Relaxed structures from a DFT study of these cases:
- the Σ99 (771)[1-10] symmetric tilt grain boundary in fcc Cu; pulled along its normal at 0 K with the lateral lattice held, 66-site bicrystal 2.5 Å across at its narrowest with boundaries 12 Å apart
- a perfect crystal of fcc Cu; pulled normal to (771) at 0 K with the lateral lattice held and no shear, in its smallest cell

They can include metastable forms, forms that only their symmetry keeps from distorting, and reference structures, such as a clean host or a free molecule. Many lattices were held, and may come from another functional. Learned potentials proposed many of the starting structures, and made any amorphous part.

A periodic cell (66 Cu atoms), relaxed in RPBE with the lattice held, which leaves a tensile stress of 15.6 GPa along z:
66
Lattice="2.6022 0 0 -1.3011 12.9458 0 0 0 29.3938" pbc="T T T"
Cu 1.307 1.13 1.352
Cu -0.005 5.853 1.402
Cu -0.001 9.976 1.372
Cu 0.005 3.275 2.506
Cu 1.303 12.057 2.743
Cu 1.298 7.937 2.781
Cu 1.305 5.354 3.862
Cu 1.303 1.251 4.044
Cu -0.003 10.033 4.148
Cu 0.004 7.444 5.218
Cu 0.001 3.35 5.331
Cu 1.299 12.148 5.484
Cu 1.305 9.531 6.565
Cu 1.301 5.432 6.667
Cu 1.297 1.318 6.789
Cu 0.003 11.627 7.891
Cu -0.002 7.513 8.014
Cu -0.004 3.412 8.116
Cu 0.002 0.796 9.196
Cu 1.299 9.596 9.351
Cu 1.297 5.5 9.463
Cu 1.304 2.911 10.534
Cu -0.003 11.694 10.636
Cu -0.006 7.59 10.82
Cu -0.002 0.888 11.938
Cu 0.003 5.008 11.9
Cu 1.295 9.668 12.174
Cu 1.3 2.968 13.308
Cu 1.304 7.092 13.279
Cu -0.007 11.812 13.327
Cu -0.005 0.901 14.688
Cu 0.001 5.034 14.689
Cu 0.003 9.157 14.692
Cu -0.007 11.812 16.047
Cu 1.299 2.967 16.068
Cu 1.304 7.09 16.099
Cu 1.295 9.668 17.201
Cu -0.003 0.887 17.438
Cu 0.003 5.008 17.478
Cu -0.005 7.59 18.559
Cu -0.002 11.694 18.741
Cu 1.304 2.91 18.843
Cu 1.298 5.5 19.914
Cu 1.301 9.596 20.027
Cu 0.003 0.796 20.18
Cu -0.003 3.412 21.262
Cu 0 7.511 21.364
Cu 0.004 11.627 21.485
Cu 1.298 1.317 22.587
Cu 1.302 5.431 22.709
Cu 1.305 9.532 22.811
Cu 1.299 12.148 23.893
Cu 0.001 3.348 24.046
Cu 0.004 7.442 24.158
Cu -0.004 10.032 25.23
Cu 1.303 1.25 25.332
Cu 1.305 5.355 25.515
Cu 1.297 7.936 26.596
Cu 1.301 12.056 26.634
Cu 0.003 3.276 26.871
Cu 1.303 1.13 28.023
Cu -0.004 5.854 27.975
Cu 0 9.975 28.005
Cu 1.295 3.794 29.386
Cu 1.299 7.91 29.386
Cu 1.304 12.042 29.385

A periodic cell (66 Cu atoms), relaxed in RPBE with the lattice held, which leaves a tensile stress of 16.4 GPa along z:
66
Lattice="2.6022 0 0 -1.3011 12.9458 0 0 0 29.7675" pbc="T T T"
Cu 1.307 1.112 1.378
Cu -0.005 5.852 1.425
Cu 0.001 9.968 1.391
Cu 0.005 3.266 2.543
Cu 1.298 7.93 2.819
Cu 1.303 12.044 2.781
Cu 1.306 5.346 3.913
Cu 1.303 1.244 4.095
Cu -0.003 10.026 4.201
Cu 0.004 7.437 5.284
Cu 0.001 3.342 5.402
Cu 1.298 12.141 5.553
Cu 1.305 9.53 6.647
Cu 1.302 5.428 6.754
Cu 1.298 1.311 6.873
Cu 0.004 11.627 7.993
Cu 0.001 7.512 8.111
Cu -0.002 3.409 8.218
Cu 0.005 0.797 9.313
Cu 1.303 9.597 9.464
Cu 1.299 5.502 9.584
Cu 1.308 2.913 10.665
Cu 0.001 11.694 10.771
Cu -0.003 7.593 10.952
Cu 0.007 5.01 12.048
Cu 0.004 0.897 12.086
Cu 1.302 9.674 12.326
Cu 1.311 7.087 13.442
Cu 1.306 2.973 13.478
Cu -0.001 11.833 13.487
Cu 0.003 0.907 14.876
Cu 0.007 5.034 14.876
Cu 0.01 9.115 14.878
Cu 1.307 2.974 16.275
Cu 1.312 7.088 16.312
Cu 0 11.831 16.267
Cu 1.302 9.677 17.425
Cu 0.006 0.896 17.665
Cu 0.011 5.01 17.705
Cu 0.003 7.594 18.8
Cu 0.005 11.698 18.982
Cu 1.312 2.915 19.086
Cu 1.303 5.503 20.17
Cu 1.307 9.599 20.287
Cu 0.011 0.8 20.437
Cu 0.004 3.411 21.534
Cu 0.006 7.514 21.64
Cu 0.01 11.63 21.758
Cu 1.304 1.312 22.878
Cu 1.308 5.43 22.999
Cu 1.31 9.532 23.105
Cu 1.304 12.143 24.201
Cu 0.006 3.344 24.35
Cu 0.008 7.44 24.469
Cu 0.001 10.027 25.552
Cu 1.308 1.246 25.658
Cu 1.309 5.349 25.837
Cu 1.3 7.931 26.935
Cu 1.306 12.046 26.973
Cu 0.006 3.266 27.211
Cu -0.003 5.854 28.327
Cu 1.308 1.114 28.374
Cu 0.002 9.97 28.361
Cu 1.298 3.817 29.759
Cu 1.302 7.907 29.759
Cu 1.304 12.034 29.761

A periodic cell (66 Cu atoms), relaxed in RPBE with the lattice held, which leaves a tensile stress of 16.7 GPa along z:
66
Lattice="2.6022 0 0 -1.3011 12.9458 0 0 0 29.9543" pbc="T T T"
Cu 1.311 1.098 1.396
Cu 0.001 5.856 1.445
Cu 0.005 9.966 1.401
Cu 0.009 3.261 2.563
Cu 1.302 7.93 2.841
Cu 1.307 12.037 2.801
Cu 1.311 5.346 3.943
Cu 1.305 1.242 4.123
Cu 0.001 10.025 4.229
Cu 0.008 7.436 5.321
Cu 0.006 3.342 5.439
Cu 1.302 12.142 5.588
Cu 1.309 9.532 6.69
Cu 1.307 5.429 6.798
Cu 1.303 1.312 6.916
Cu 0.008 11.63 8.045
Cu 0.005 7.515 8.163
Cu 0.002 3.41 8.271
Cu 0.009 0.8 9.373
Cu 1.306 9.601 9.522
Cu 1.303 5.505 9.639
Cu 1.31 2.918 10.732
Cu 0.005 11.699 10.84
Cu 0.001 7.597 11.016
Cu 0.008 5.012 12.12
Cu 0.005 0.907 12.16
Cu 1.303 9.681 12.398
Cu 1.312 7.079 13.515
Cu 1.308 2.977 13.564
Cu 0.001 11.851 13.562
Cu 0.004 0.914 14.971
Cu 0.008 5.033 14.971
Cu 0.011 9.072 14.964
Cu 1.306 2.978 16.379
Cu 1.313 7.082 16.424
Cu 0.002 11.854 16.383
Cu 1.304 9.684 17.548
Cu 0.006 0.91 17.783
Cu 0.011 5.012 17.819
Cu 0.002 7.597 18.924
Cu 0.006 11.7 19.105
Cu 1.311 2.919 19.209
Cu 1.304 5.505 20.301
Cu 1.307 9.601 20.421
Cu 0.009 0.802 20.57
Cu 0.003 3.411 21.671
Cu 0.005 7.513 21.78
Cu 0.008 11.631 21.897
Cu 1.303 1.313 23.027
Cu 1.308 5.428 23.145
Cu 1.309 9.531 23.252
Cu 1.303 12.14 24.354
Cu 0.007 3.341 24.502
Cu 0.009 7.436 24.623
Cu 0.001 10.022 25.713
Cu 1.307 1.24 25.819
Cu 1.311 5.343 26
Cu 1.303 7.929 27.103
Cu 1.308 12.035 27.139
Cu 0.01 3.261 27.381
Cu 1.312 1.098 28.544
Cu 0 5.855 28.498
Cu 0.005 9.964 28.541
Cu 1.304 7.905 29.949
Cu 1.309 12.031 29.948
Cu 1.301 3.845 29.951

A periodic cell (1 Cu atom), relaxed in r2SCAN with the lattice held, which leaves a tensile stress of 0.9 GPa along z:
1
Lattice="-2.5334 0 0 1.2667 1.655 -1.4403 1.2667 -1.9096 -1.0803" pbc="T T T"
Cu 0 0 0

A periodic cell (1 Cu atom), relaxed in r2SCAN with the lattice held, which leaves a tensile stress of 7.1 GPa along z:
1
Lattice="-2.5334 0 0 1.2667 1.655 -1.4836 1.2667 -1.9096 -1.1127" pbc="T T T"
Cu 0 0 0

A periodic cell (1 Cu atom), relaxed in r2SCAN with the lattice held, which leaves a tensile stress of 12.0 GPa along z:
1
Lattice="-2.5334 0 0 1.2667 1.655 -1.5268 1.2667 -1.9096 -1.1451" pbc="T T T"
Cu 0 0 0

A periodic cell (1 Cu atom), relaxed in r2SCAN with the lattice held, which leaves a tensile stress of 15.8 GPa along z:
1
Lattice="-2.5334 0 0 1.2667 1.655 -1.57 1.2667 -1.9096 -1.1775" pbc="T T T"
Cu 0 0 0

A periodic cell (1 Cu atom), relaxed in r2SCAN with the lattice held, which leaves a tensile stress of 18.4 GPa along z:
1
Lattice="-2.5334 0 0 1.2667 1.655 -1.6132 1.2667 -1.9096 -1.2099" pbc="T T T"
Cu 0 0 0

A periodic cell (1 Cu atom), relaxed in r2SCAN with the lattice held, which leaves a tensile stress of 19.9 GPa along z:
1
Lattice="-2.5334 0 0 1.2667 1.655 -1.6564 1.2667 -1.9096 -1.2423" pbc="T T T"
Cu 0 0 0

A periodic cell (1 Cu atom), relaxed in r2SCAN with the lattice held, which leaves a tensile stress of 21.0 GPa along z:
1
Lattice="-2.5334 0 0 1.2667 1.655 -1.6996 1.2667 -1.9096 -1.2747" pbc="T T T"
Cu 0 0 0

A periodic cell (1 Cu atom), relaxed in r2SCAN with the lattice held, which leaves a tensile stress of 21.8 GPa along z:
1
Lattice="-2.5334 0 0 1.2667 1.655 -1.7428 1.2667 -1.9096 -1.3071" pbc="T T T"
Cu 0 0 0

A periodic cell (1 Cu atom), relaxed in r2SCAN with the lattice held, which leaves a tensile stress of 22.4 GPa along z:
1
Lattice="-2.5334 0 0 1.2667 1.655 -1.786 1.2667 -1.9096 -1.3395" pbc="T T T"
Cu 0 0 0

A periodic cell (1 Cu atom), relaxed in r2SCAN with the lattice held, which leaves a tensile stress of 22.5 GPa along z:
1
Lattice="-2.5334 0 0 1.2667 1.655 -1.8292 1.2667 -1.9096 -1.3719" pbc="T T T"
Cu 0 0 0

A periodic cell (1 Cu atom), relaxed in r2SCAN with the lattice held, which leaves a tensile stress of 22.6 GPa along z:
1
Lattice="-2.5334 0 0 1.2667 1.655 -1.9157 1.2667 -1.9096 -1.4367" pbc="T T T"
Cu 0 0 0

A periodic cell (1 Cu atom), relaxed in r2SCAN with the lattice held, which leaves a tensile stress of 22.5 GPa along z:
1
Lattice="-2.5334 0 0 1.2667 1.655 -1.9589 1.2667 -1.9096 -1.4691" pbc="T T T"
Cu 0 0 0

A periodic cell (1 Cu atom), relaxed in r2SCAN with the lattice held, which leaves a tensile stress of 22.4 GPa along z:
1
Lattice="-2.5334 0 0 1.2667 1.655 -2.0021 1.2667 -1.9096 -1.5016" pbc="T T T"
Cu 0 0 0

A periodic cell (1 Cu atom), relaxed in r2SCAN with the lattice held, which leaves a tensile stress of 22.6 GPa along z:
1
Lattice="-2.5334 0 0 1.2667 1.655 -1.8832 1.2667 -1.9096 -1.4124" pbc="T T T"
Cu 0 0 0

A periodic cell (1 Cu atom), relaxed in PBEsol with the lattice held, which leaves a tensile stress of 0.9 GPa along z:
1
Lattice="-2.5238 0 0 1.2619 1.6487 -1.4349 1.2619 -1.9024 -1.0762" pbc="T T T"
Cu 0 0 0

A periodic cell (1 Cu atom), relaxed in PBEsol with the lattice held, which leaves a tensile stress of 7.3 GPa along z:
1
Lattice="-2.5238 0 0 1.2619 1.6487 -1.4779 1.2619 -1.9024 -1.1084" pbc="T T T"
Cu 0 0 0

A periodic cell (1 Cu atom), relaxed in PBEsol with the lattice held, which leaves a tensile stress of 12.3 GPa along z:
1
Lattice="-2.5238 0 0 1.2619 1.6487 -1.521 1.2619 -1.9024 -1.1407" pbc="T T T"
Cu 0 0 0

A periodic cell (1 Cu atom), relaxed in PBEsol with the lattice held, which leaves a tensile stress of 16.2 GPa along z:
1
Lattice="-2.5238 0 0 1.2619 1.6487 -1.564 1.2619 -1.9024 -1.173" pbc="T T T"
Cu 0 0 0

A periodic cell (1 Cu atom), relaxed in PBEsol with the lattice held, which leaves a tensile stress of 18.8 GPa along z:
1
Lattice="-2.5238 0 0 1.2619 1.6487 -1.6071 1.2619 -1.9024 -1.2053" pbc="T T T"
Cu 0 0 0

A periodic cell (1 Cu atom), relaxed in PBEsol with the lattice held, which leaves a tensile stress of 20.4 GPa along z:
1
Lattice="-2.5238 0 0 1.2619 1.6487 -1.6501 1.2619 -1.9024 -1.2376" pbc="T T T"
Cu 0 0 0

A periodic cell (1 Cu atom), relaxed in PBEsol with the lattice held, which leaves a tensile stress of 21.5 GPa along z:
1
Lattice="-2.5238 0 0 1.2619 1.6487 -1.6932 1.2619 -1.9024 -1.2699" pbc="T T T"
Cu 0 0 0

A periodic cell (1 Cu atom), relaxed in PBEsol with the lattice held, which leaves a tensile stress of 22.5 GPa along z:
1
Lattice="-2.5238 0 0 1.2619 1.6487 -1.7362 1.2619 -1.9024 -1.3022" pbc="T T T"
Cu 0 0 0

A periodic cell (1 Cu atom), relaxed in PBEsol with the lattice held, which leaves a tensile stress of 23.1 GPa along z:
1
Lattice="-2.5238 0 0 1.2619 1.6487 -1.7793 1.2619 -1.9024 -1.3344" pbc="T T T"
Cu 0 0 0

A periodic cell (1 Cu atom), relaxed in PBEsol with the lattice held, which leaves a tensile stress of 23.3 GPa along z:
1
Lattice="-2.5238 0 0 1.2619 1.6487 -1.8223 1.2619 -1.9024 -1.3667" pbc="T T T"
Cu 0 0 0

A periodic cell (1 Cu atom), relaxed in PBEsol with the lattice held, which leaves a tensile stress of 23.5 GPa along z:
1
Lattice="-2.5238 0 0 1.2619 1.6487 -1.8653 1.2619 -1.9024 -1.399" pbc="T T T"
Cu 0 0 0

A periodic cell (1 Cu atom), relaxed in PBEsol with the lattice held, which leaves a tensile stress of 23.6 GPa along z:
1
Lattice="-2.5238 0 0 1.2619 1.6487 -1.9084 1.2619 -1.9024 -1.4313" pbc="T T T"
Cu 0 0 0

A periodic cell (1 Cu atom), relaxed in PBEsol with the lattice held, which leaves a tensile stress of 23.5 GPa along z:
1
Lattice="-2.5238 0 0 1.2619 1.6487 -1.9945 1.2619 -1.9024 -1.4959" pbc="T T T"
Cu 0 0 0

A periodic cell (1 Cu atom), relaxed in PBEsol with the lattice held, which leaves a tensile stress of 23.4 GPa along z:
1
Lattice="-2.5238 0 0 1.2619 1.6487 -2.0375 1.2619 -1.9024 -1.5281" pbc="T T T"
Cu 0 0 0

A periodic cell (1 Cu atom), relaxed in PBEsol with the lattice held, which leaves a tensile stress of 23.3 GPa along z:
1
Lattice="-2.5238 0 0 1.2619 1.6487 -2.0806 1.2619 -1.9024 -1.5604" pbc="T T T"
Cu 0 0 0

A periodic cell (1 Cu atom), relaxed in PBEsol with the lattice held, which leaves a tensile stress of 23.6 GPa along z:
1
Lattice="-2.5238 0 0 1.2619 1.6487 -1.9622 1.2619 -1.9024 -1.4716" pbc="T T T"
Cu 0 0 0

A periodic cell (1 Cu atom), relaxed in RPBE with the lattice held, which leaves a tensile stress of 0.8 GPa along z:
1
Lattice="-2.6022 0 0 1.3011 1.6999 -1.4794 1.3011 -1.9615 -1.1096" pbc="T T T"
Cu 0 0 0

A periodic cell (1 Cu atom), relaxed in RPBE with the lattice held, which leaves a tensile stress of 5.5 GPa along z:
1
Lattice="-2.6022 0 0 1.3011 1.6999 -1.5238 1.3011 -1.9615 -1.1429" pbc="T T T"
Cu 0 0 0

A periodic cell (1 Cu atom), relaxed in RPBE with the lattice held, which leaves a tensile stress of 9.3 GPa along z:
1
Lattice="-2.6022 0 0 1.3011 1.6999 -1.5682 1.3011 -1.9615 -1.1762" pbc="T T T"
Cu 0 0 0

A periodic cell (1 Cu atom), relaxed in RPBE with the lattice held, which leaves a tensile stress of 12.1 GPa along z:
1
Lattice="-2.6022 0 0 1.3011 1.6999 -1.6126 1.3011 -1.9615 -1.2094" pbc="T T T"
Cu 0 0 0

A periodic cell (1 Cu atom), relaxed in RPBE with the lattice held, which leaves a tensile stress of 14.0 GPa along z:
1
Lattice="-2.6022 0 0 1.3011 1.6999 -1.657 1.3011 -1.9615 -1.2427" pbc="T T T"
Cu 0 0 0

A periodic cell (1 Cu atom), relaxed in RPBE with the lattice held, which leaves a tensile stress of 15.1 GPa along z:
1
Lattice="-2.6022 0 0 1.3011 1.6999 -1.7014 1.3011 -1.9615 -1.276" pbc="T T T"
Cu 0 0 0

A periodic cell (1 Cu atom), relaxed in RPBE with the lattice held, which leaves a tensile stress of 15.9 GPa along z:
1
Lattice="-2.6022 0 0 1.3011 1.6999 -1.7457 1.3011 -1.9615 -1.3093" pbc="T T T"
Cu 0 0 0

A periodic cell (1 Cu atom), relaxed in RPBE with the lattice held, which leaves a tensile stress of 16.6 GPa along z:
1
Lattice="-2.6022 0 0 1.3011 1.6999 -1.7901 1.3011 -1.9615 -1.3426" pbc="T T T"
Cu 0 0 0

A periodic cell (1 Cu atom), relaxed in RPBE with the lattice held, which leaves a tensile stress of 17.0 GPa along z:
1
Lattice="-2.6022 0 0 1.3011 1.6999 -1.8345 1.3011 -1.9615 -1.3759" pbc="T T T"
Cu 0 0 0

A periodic cell (1 Cu atom), relaxed in RPBE with the lattice held, which leaves a tensile stress of 17.2 GPa along z:
1
Lattice="-2.6022 0 0 1.3011 1.6999 -1.8789 1.3011 -1.9615 -1.4092" pbc="T T T"
Cu 0 0 0

A periodic cell (1 Cu atom), relaxed in RPBE with the lattice held, which leaves a tensile stress of 17.2 GPa along z:
1
Lattice="-2.6022 0 0 1.3011 1.6999 -1.9233 1.3011 -1.9615 -1.4425" pbc="T T T"
Cu 0 0 0

A periodic cell (1 Cu atom), relaxed in RPBE with the lattice held, which leaves a tensile stress of 17.2 GPa along z:
1
Lattice="-2.6022 0 0 1.3011 1.6999 -2.012 1.3011 -1.9615 -1.509" pbc="T T T"
Cu 0 0 0

A periodic cell (1 Cu atom), relaxed in RPBE with the lattice held, which leaves a tensile stress of 17.1 GPa along z:
1
Lattice="-2.6022 0 0 1.3011 1.6999 -2.0564 1.3011 -1.9615 -1.5423" pbc="T T T"
Cu 0 0 0

A periodic cell (1 Cu atom), relaxed in RPBE with the lattice held, which leaves a tensile stress of 16.9 GPa along z:
1
Lattice="-2.6022 0 0 1.3011 1.6999 -2.1008 1.3011 -1.9615 -1.5756" pbc="T T T"
Cu 0 0 0

A periodic cell (1 Cu atom), relaxed in RPBE with the lattice held, which leaves a tensile stress of 17.2 GPa along z:
1
Lattice="-2.6022 0 0 1.3011 1.6999 -1.9788 1.3011 -1.9615 -1.4841" pbc="T T T"
Cu 0 0 0
